Simulation summary

Task: estimate the r²SCAN result for Y<sub>2</sub>VRh<sub>3</sub> [R-3m].
Answer: theoretical density 8.415 g cm⁻³, average nearest-neighbor distance ⟨d<sub>NN</sub>⟩ 2.658 Å, a-axis length 5.587 Å, lattice parameter c 11.77 Å and average distance between Rh and its 12 nearest neighbours 2.897 Å